First-principles data

gas-phase ligand exchange Cu(P(CH3)3)(acac) + AlH3 → CuH(P(CH3)3) + AlH2(acac), acac: acetylacetonate by ωB97X-D3(BJ) -> reaction entropy at 298 K and 1 bar -9.1 J/(mol K), zero-point contribution to the reaction enthalpy 7.8 kJ/mol
gas-phase protolysis Rh(acac)3 + HI → Rh(acac)2I + Hacac, Hacac: acetylacetone (enol), acac: acetylacetonate by ωB97X-D3(BJ) -> reaction entropy at 298 K and 1 bar 52.2 J/(mol K), zero-point contribution to the reaction enthalpy 11.1 kJ/mol
gas-phase reaction SiCl3(CH2CH2CH3) + cyclo[OSiH2OSiH2OSiH2OSiH2] → SiCl2(CH2CH2CH3)(OSiH2OSiH2OSiH2OSiH2Cl), second reactant: a molecular model of a siloxane ring of four Si; surface modeled: silica by ωB97X-D3(BJ) -> reaction entropy at 298 K and 1 bar -178.9 J/(mol K), zero-point contribution to the reaction enthalpy 4.0 kJ/mol
the gas-phase abstraction Zn(C2H5)2 + H → Zn(C2H4)(C2H5) + H2 by ωB97X-D3(BJ) -> reaction entropy at 298 K and 1 bar 18.7 J/(mol K), zero-point contribution to the reaction enthalpy -11.1 kJ/mol
gas-phase oxidative addition Rh(C2H4)2(acac) + NH3 → RhH(C2H4)2(acac)(NH2), acac: acetylacetonate by ωB97X-D3(BJ) -> reaction entropy at 298 K and 1 bar -134.6 J/(mol K), zero-point contribution to the reaction enthalpy -0.3 kJ/mol
the gas-phase protolysis Co(CH2CHCH2)(CO)3 + N2H4 → Co(NH2NH)(CO)3 + CH3CHCH2 by ωB97X-D3(BJ) -> reaction entropy at 298 K and 1 bar 24.3 J/(mol K), zero-point contribution to the reaction enthalpy -3.0 kJ/mol
addition channel of the gas-phase MoOF4 + BCl3 reaction leading to Mo(BCl2O)ClF4 by ωB97X-D3(BJ) -> reaction entropy at 298 K and 1 bar -141.0 J/(mol K), zero-point contribution to the reaction enthalpy 4.4 kJ/mol
protonolysis reaction ZrCl4(g) + HI(g) → ZrCl3I(g) + HCl(g) by ωB97X-D3(BJ) -> reaction entropy at 298 K and 1 bar 7.2 J/(mol K), zero-point contribution to the reaction enthalpy 2.2 kJ/mol